At the rev-vdW-DF2 level, monoclinic Sn$_2$Ge$_2$SSe$_3$ [Pm, #6] (+3% isotropic strain within the (001) plane) shows a theoretical min. direct gap of 1.077 eV.